Simulation summary

| compound | symmetry | case | measured | method | remark | result |
|---|---|---|---|---|---|---|
| ZrTeS<sub>4</sub> | - | neutral Zr on the Te site in a sheet, 36-atom simulation cell, with respect to the elemental phases | - | r²SCAN | - | formation energy -5.69 eV |
| HfNiGe (10-10) surface | P6<sub>3</sub>mc, hexagonal | 10.6 Å slab | - | PET-OMat-S (machine-learned potential) | - | surface energy 2.04 J/m2 |
| Rb4HCl3 | Cmmm | S substituting for Cl (site 1 of 2), 1 in 12 | - | GGA-PBEsol | - | net spin moment of the cell 1 μB; largest spin moment on one atom 0.278 μB |
| TaPd3 | - | (10-10) film, about 14 Å thick ({10-10} on the underlying hexagonal axes), with Ni for the outermost Pd | - | r²SCAN | - | work function 4.84 eV |
| Ga<sub>2</sub>Te<sub>4</sub>Se | C2/m, monoclinic | - | - | rVV10 | - | formation energy -0.19 eV/atom |
| InAlP<sub>2</sub> | Pmm2, orthorhombic | neutral Cu interstitial, cell size N<sub>atoms</sub> = 24 | - | GGA-PBEsol | - | largest shift of a host atom 0.099 Å |
| Rb5AgSb2 | R-3m | neutral Rb vacancy (next to 8 Rb and 6 Sb), 32-atom cell, from the pure elements | - | GGA-PBEsol | - | formation energy 0.77 eV |
| Ru<sub>7</sub>CoAl<sub>8</sub> | Cmmm, orthorhombic | neutral Co on the Al site (next to 8 Ru), cell size N<sub>atoms</sub> = 32 | - | r²SCAN | - | density of states within about 0.4 eV of the Fermi level 0.686 states/eV per atom; spin polarisation near the Fermi level -1.19 %; net spin moment of the cell 3.874 μB; largest spin moment on one atom 2.206 μB |
| Pd<sub>8</sub>GaGe<sub>2</sub> | Immm, orthorhombic | Cd-on-Pd substitution (next to 2 Ga, 2 Ge and 7 Pd), dopant: Cd, 6.25% | - | r²SCAN | - | lattice constant a 3.899 Å; lattice constant b 7.242 Å; lattice constant c 11.96 Å; mean distance from the doped site to its 11 nearest neighbours 2.860 Å; change in volume per atom 2.091 % |
| Sc2Ni5Cu5 | Pmmm | neutral Sc vacancy (next to 10 Cu and 8 Ni), 24-atom cell, from the pure elements | - | r2SCAN+rVV10 | - | formation energy 3.85 eV |
| SrBeF<sub>4</sub> | P2<sub>1</sub>/c, monoclinic | Al-on-Be substitution, 1 out of 8 | - | r²SCAN | - | calculated widest gap near the Fermi level 5.384 eV; calculated gap between filled and empty levels 2.040 eV |
| TiMo<sub>2</sub>S<sub>5</sub>Se | Cm, monoclinic | nanosheet, number of layers: 2 | - | EV93 | doubtful: the gap is so narrow that the bands may be crossed or inverted | calculated smallest direct gap 0.240 eV |
| stannite-type Cu<sub>2</sub>ZnSiTe<sub>4</sub> | - | - | band gap = 1.47 eV (stannite, 300 K, direct) | MS-PBEl | - | calculated widest gap near the Fermi level 0.432 eV; calculated gap between filled and empty levels 0.432 eV |
| Sr2YSbO6 | P21/c | (010) surface, 5.9 Å film | - | r2SCAN+SOC | doubtful: it includes the strain energy of another functional's geometry | surface energy 1.32 J/m2 |
| Zr<sub>4</sub>TeSe<sub>3</sub> | Pmm2, orthorhombic | - | - | mBEEF | - | density of states within about 0.4 eV of the Fermi level 0.397 states/eV per atom |
| Fe<sub>2</sub>CoPt<sub>3</sub> (010) surface | Cmmm, orthorhombic | 5.7 Å slab | - | GGA-PBEsol | - | work function 5.11 eV |
| Ge<sub>6</sub>SSe<sub>4</sub>Te | P3m1, trigonal | neutral S on the Se site (site 4 of 4), 36-atom simulation cell, with respect to the elemental phases | - | GGA-PBEsol | - | formation energy -0.04 eV |
| HfTiMoNi (110) surface | P4mm, tetragonal | 6.7 Å slab | - | optPBE-vdW | doubtful: it includes the strain energy of another functional's geometry | surface energy 2.16 J/m2 |
| CaAuIn<sub>2</sub> (110) surface | Cmcm, orthorhombic | 8.4 Å slab | - | MACE-MPA-0 (machine-learned potential) | - | surface energy 0.73 J/m2 |
| Cs<sub>2</sub>Tl<sub>3</sub>Cl<sub>5</sub> (100) surface | C2/m, monoclinic | 20.0 Å slab | - | OFR2 | - | ionization potential 5.17 eV |
| NpB<sub>12</sub> (001) surface | Fm-3m, cubic | 3.7 Å slab | - | r²SCAN | - | surface energy 3.84 J/m2 |
| Mg<sub>8</sub>Pt<sub>2</sub>Ni (110) surface | C2/m, monoclinic | 12.8 Å slab | - | SOGGA | - | density of states within about 0.2 eV of the Fermi level 0.397 states/eV per atom |
| YRhZn<sub>4</sub> | F-43m, cubic | - | - | GGA-PBEsol | - | Poisson's ratio (Hill average) 0.274; longitudinal speed of sound in a polycrystal 5.051 km/s; transverse speed of sound in a polycrystal 2.817 km/s; elastic Debye temperature 377.5 K |
| Mn<sub>2</sub>Fe<sub>4</sub>CoNi<sub>4</sub>Pd | Pmm2, orthorhombic | - | - | GGA-PBEsol | - | mean distance from Pd to its 12 nearest neighbours 2.603 Å |
| TaNi<sub>4</sub>Ga (010) surface | C2/m, monoclinic | 15.5 Å slab | - | PET-OMat-S (machine-learned potential) | - | surface energy 2.16 J/m2 |
| omega-WB<sub>2</sub> | - | Ga-on-W substitution, 1 out of 16 | - | r2SCAN+rVV10 | - | density of states within about 0.4 eV of the Fermi level 0.260 states/eV per atom |
| In<sub>5</sub>Ga<sub>3</sub>As<sub>8</sub> | P3m1, trigonal | neutral Ga on the In site (site 3 of 3), 32-atom simulation cell, with respect to the elemental phases | - | optB86b-vdW | doubtful: it includes the strain energy of another functional's geometry | formation energy -0.29 eV |
| ScRhPtIn | I-4m2, tetragonal | - | - | r2SCAN+D3(BJ)-ATM | - | density of states within about 0.2 eV of the Fermi level 0.275 states/eV per atom; mean Fermi velocity 7.374 10⁵ m/s |
| RhIn<sub>2</sub> (10-10) surface | P-62m, hexagonal | 12.8 Å slab | - | HISS | - | work function 4.11 eV |
| La<sub>2</sub>ScZn<sub>3</sub>Ga<sub>4</sub> | C222, orthorhombic | Au-on-Zn substitution (4-fold site), 1 out of 9 | - | r²SCAN | - | lattice constant a 6.111 Å; lattice constant b 6.125 Å; lattice constant c 11.05 Å; mean distance from the doped site to its 4 nearest neighbours 2.761 Å; change in volume per atom -0.005 % |
| Sr2YCu3O6 | - | (101) film, about 11 Å thick (on the ordered crystal's own axes), with Ag for the outermost Cu | - | GGA-PBEsol | - | work function 3.69 eV |
| IrTe<sub>5</sub> | - | (010)-oriented slab, film thickness ~8 Å | - | DFT-LDA | - | calculated band gap 0.00 eV |